Computed values

r2SCAN gives Ti$_{7}$NbN$_{8}$ (space group Fm$\bar{3}$m, no. 225) a ΔH$_{f}$ of -1.8 eV per atom.
r2SCAN predicts that Tl$_{3}$AsO$_{4}$ (space group P6$_{3}$, no. 173) has a ΔH$_{f}$ of -1.2 eV per atom.
r2SCAN predicts that Ce$_{2}$NiN$_{3}$ (space group Immm, no. 71) has a ΔH$_{f}$ of -1.3 eV per atom.
r2SCAN predicts that Y2MgCu4Ge4 (space group Immm) has a ΔH$_{f}$ of -0.5 eV per atom.
r2SCAN+rVV10 gives Sc$_{3}$Si$_{2}$ (space group P4/mbm, no. 127) a ΔH$_{f}$ of -0.8 eV per atom.
r2SCAN predicts that Zr$_{5}$N$_{4}$ (space group P$\bar{3}$m1, no. 164) has a ΔH$_{f}$ of -1.7 eV per atom.
r2SCAN+rVV10 gives Cs$_{2}$Sn$_{2}$O$_{3}$ (space group Pnma, no. 62) a ΔH$_{f}$ of -1.6 eV per atom.
r2SCAN predicts that Hf$_{3}$TiN$_{4}$ (space group R$\bar{3}$m, no. 166) has a ΔH$_{f}$ of -1.9 eV per atom.
r2SCAN predicts that Bi4RhGe5O18 (space group P1) has a ΔH$_{f}$ of -1.5 eV per atom.
r2SCAN gives AuNbF6 (space group R-3) a ΔH$_{f}$ of -2.6 eV per atom.
r2SCAN+U gives Ac$_{3}$CoO$_{6}$ (space group Cmc2$_{1}$, no. 36) a ΔH$_{f}$ of -3.1 eV per atom.
r2SCAN gives Rh$_{2}$Be$_{2}$Zn (space group P4/mbm, no. 127) a ΔH$_{f}$ of -0.6 eV per atom.
HSEsol gives SrMg3Zn12Te16 (space group I-4m2) a ΔH$_{f}$ of -0.7 eV per atom.
r2SCAN+rVV10 gives Rb$_{2}$GeTe$_{5}$ (space group I4/mcm, no. 140) a ΔH$_{f}$ of -0.6 eV per atom.
r2SCAN gives CuGe$_{2}$Sb$_{3}$ (space group Cc, no. 9) a ΔH$_{f}$ of 0.1 eV per atom.
r2SCAN+rVV10 predicts that Ni$_{6}$InTe$_{2}$ (space group I4mm, no. 107) has a ΔH$_{f}$ of -0.1 eV per atom.
r2SCAN predicts that GdAuZn2 (space group Fm-3m) has a ΔH$_{f}$ of -0.5 eV per atom.
r2SCAN+rVV10 predicts that BiAsTe3 (space group R3m) has a ΔH$_{f}$ of -0.1 eV per atom.
r2SCAN gives Zr$_{5}$Sb$_{3}$O (space group P6$_{3}$/mcm, no. 193) a ΔH$_{f}$ of -1.2 eV per atom.
r2SCAN+rVV10 gives Li$_{2}$SnSiS$_{4}$ (space group I$\bar{4}$2m, no. 121) a ΔH$_{f}$ of -1.0 eV per atom.
Experimentally, V3Ge (Pm-3n) has a formation enthalpy of -141.2 kJ/mol (cubic, 298 K). r2SCAN gives A15 V$_{3}$Ge (space group Pm$\bar{3}$n, no. 223) a ΔH$_{f}$ of -0.4 eV per atom.
r2SCAN gives IrBe (space group Pm-3m) a ΔH$_{f}$ of -0.6 eV per atom.
r2SCAN gives TiCoRh2 (space group P4/mmm) (no spin) a ΔH$_{f}$ of -0.2 eV per atom.
r2SCAN+rVV10 gives CaTe$_{3}$ (space group Cmcm, no. 63) a ΔH$_{f}$ of -0.8 eV per atom.